Simulation summary

YScZnIn (#131) / r2SCAN+SOC (remark: doubtful: it includes the strain energy of another functional's geometry) / energy relative to the F-43m order: 18.54 meV/atom
MnTaMoIr (P42/mmc) / PET-OMat-S (machine-learned potential) / energy relative to the F-43m order: -22.07 meV/atom